According to r²SCAN, substitutional H on the N site (HN) (site 1 of 7) in zirconium titanium niobium nitride Zr3Ti3NbN7 [Cm] (1 in every 21 substituted) has an average DOS within approximately ±0.4 eV of the Fermi level of 0.388 states/eV per atom. According to r2SCAN+D3(BJ), an atomically thin sheet of NbOBr2 [P-1] (2-layer) has a CBM depth below vacuum of 4.87 eV. At the r2SCAN+D3(BJ) level, substitutional S on the Se site (SSe) (3-fold site) in BiSb5Se2Te7 [P3m1] (1 in every 6 substituted) shows a substitution energy of 0.04 eV. At the r2SCAN+SOC level, the (100) surface plane of platinum silicide PtSi2 [Pnnm] (11.3 Å thick film) shows a vacuum work function of 4.93 eV. According to PBEsol, substitutional Cl on the Se site (ClSe) in a sheet of PtSSe (1 in every 12 substituted) (remark: doubtful) has a vacuum work function of 4.98 eV. At the PBEsol level, the lanthanum cobalt carbide LaCoC [P21/c] shows an atomic volume of 15.1 Å³/atom. At the optPBE-vdW level, Ge substituting for Au in Au [Im-3m] (1 in 32) shows an average DOS within approximately ±0.4 eV of the Fermi level of 0.304 states/eV per atom. According to HSE06, neutral interstitial Cu (Cu_i) in magnesium cadmium zinc telluride Mg2Cd2ZnTe5 [Cm] (cell size N_atoms = 40) has a theoretical largest eigenvalue gap in the neighborhood of the Fermi level of 1.536 eV and a theoretical E_gap (HOMO-LUMO) of 0.000 eV. At the WC level, a neutral vacancy on the Se sublattice (VSe) in a sheet of BSe (cell size N_atoms = 36) shows a valence band maximum below the vacuum level of 4.51 eV. According to HSE06, the (11-20) surface plane of InAl4P4As [R3m] (7.9 Å thick film) has a surface energy per unit area of 0.84 J/m2. At the M06-SX level, substitutional Co on the Mo site (CoMo) in CuMoO4-III [P-1] (1 in every 4 substituted) (remark: not the ground state; doubtful) shows a theoretical largest eigenvalue gap in the neighborhood of the Fermi level of 2.002 eV, a theoretical E_gap (HOMO-LUMO) of 2.002 eV, a total magnetic moment per cell of 3 μ_B and a highest spin moment of any atom of 0.789 μ_B. At the PBEsol+D3(BJ) level, substitutional As on the Se site (AsSe) in CsNa2SbSe4 [I-42m] (1 in every 16 substituted) (remark: doubtful) shows a theoretical largest eigenvalue gap in the neighborhood of the Fermi level of 0.896 eV. At the PBEsol level, the hafnium zirconium ruthenium carbide HfZr2Ru9C3 [P-3m1] shows a ΔHf of -0.37 eV atom⁻¹. At the r2SCAN+D3(BJ) level, substitutional O on the S site (OS) (site 2 of 5) in Hf4S5Se2Te [Cm] (1 in every 20 substituted) shows an a-axis length of 25.24 angstrom, a unit-cell parameter b of 3.679 angstrom, a cell length c of 6.378 angstrom, a mean distance between the dopant and its 3 nearest neighbours of 2.110 angstrom and a relative change in volume per atom of -0.818 %. At the LDA level, the (001) surface plane of Ir2In5 intermetallic [C2/c] (7.6 Å thick film) shows an average DOS within approximately ±0.2 eV of the Fermi level of 0.454 states/eV per atom. According to HSE06, substitutional B on the Si site (BSi) (next to 4 Si) in GeSi2 [Pmna] (1 in every 16 substituted) (remark: doubtful) has a theoretical E_gap (HOMO-LUMO) of 0.000 eV. According to LDA, the (10-10) surface plane of Pd2AgSn2 intermetallic [P-3m1] (7.8 Å thick film) has an average DOS within approximately ±0.2 eV of the Fermi level of 0.394 states/eV per atom. According to PBEsol, Mn2Ni3 intermetallic [C2/m] (remark: doubtful) has a net magnetic moment μ of 0.29 μ_B/atom. At the PBEsol level, Mg2Hf2CuAgZn2 [P-4m2] shows an atomic volume of 16.8 Å³/atom. According to PBEsol, substitutional Hf on the Ti site (HfTi) (3-fold site) in titanium tungsten carbide Ti2WC2 [R3m] (1 in every 14 substituted) has an average DOS within approximately ±0.4 eV of the Fermi level of 0.369 states/eV per atom. At the PET-MAD-S 1.6+D3(BJ) (machine-learned potential) level, SrCaIn2Al2Se8 [P422] shows a VRH shear modulus G of 19.99 GPa, a Young's modulus E in the Hill approximation of 50.46 GPa, an elastic stiffness constant C11 of 54.18 GPa, an elastic stiffness constant C12 of 24.77 GPa, an elastic stiffness constant C13 of 17.52 GPa and an elastic stiffness constant C33 of 96.27 GPa. At the r²SCAN level, substitutional Zn on the Cu site (ZnCu) in Sr3Cu2Ga7 intermetallic [C2/m] (1 in every 6 substituted) shows an a-axis length of 9.841 angstrom, a unit-cell parameter b of 5.680 angstrom, a cell length c of 9.280 angstrom, a mean distance between the dopant and its 6 nearest neighbours of 2.638 angstrom and a relative change in volume per atom of 0.574 %. At the PBEsol level, a neutral vacancy on the Co sublattice (VCo) in MnFe6Co intermetallic [I4/mmm] (32-atom simulation cell, with respect to the elemental phases) shows an E_f of 2.36 eV. At the PBEsol level, AlMgZnSbO6 [R3] shows an orientationally averaged effective hole mass (harmonic average) of 1.962 m0, a VRH shear modulus G of 97.64 GPa, a Young's modulus E in the Hill approximation of 250.8 GPa, an elastic stiffness constant C11 of 356.7 GPa, an elastic stiffness constant C12 of 141.7 GPa and an elastic stiffness constant C13 of 115.1 GPa. According to PET-OMat-S+D3(BJ) (machine-learned potential), the (100) surface plane of potassium vanadium oxide K3VO4 [I-42m] (8.3 Å thick film) has a surface energy per unit area of 0.61 J/m2. According to r2SCAN+D3(BJ), a neutral vacancy on the O sublattice (VO) in ThOHCl [R-3m] (32-atom simulation cell, with respect to the elemental phases) has an E_f of 6.48 eV. At the PBEsol+DMFT level, Ge substituting for Ga in Heusler Co2MnGa [Fm-3m] (1 in 8) shows a long-time d-shell moment in the paramagnet (maximum over sites) of 3.351 μ_B and a largest equal-time local magnetic moment of any d shell of 3.549 μ_B. According to r²SCAN, Ag2Fe2Rh8AlGa3 [I4/mmm] has an average DOS within approximately ±0.4 eV of the Fermi level of 0.436 states/eV per atom, a spin polarisation in the vicinity of the Fermi level of -20.54 % and a highest spin moment of any atom of 3.380 μ_B. According to WC, the (110) surface plane of MgSc4Zr intermetallic [P4/mmm] (11.3 Å thick film) has a vacuum work function of 2.46 eV. At the PBEsol+DMFT level, a (110) film of V2Ga (about 11 Å thick, with Al for the outermost Ga) shows a long-time d-shell moment in the paramagnet (maximum over sites) of 0.954 μ_B, a largest equal-time local magnetic moment of any d shell of 2.146 μ_B and a ratio of the quasiparticle effective mass to the band mass of 1.711. At the PBEsol+DMFT level, a (100) surface slab of Fe5Rh intermetallic (thickness ≈ 13 Å, Os substituted for the outermost Fe) shows a long-time d-shell moment in the paramagnet (maximum over sites) of 2.228 μ_B and a largest equal-time local magnetic moment of any d shell of 2.574 μ_B. At the HSE12 level, the (100) surface plane of strontium oxide SrO2 [Cmcm] (12.9 Å thick film) (remark: doubtful: it includes the strain energy of another functional's geometry) shows a surface energy per unit area of 0.40 J/m2.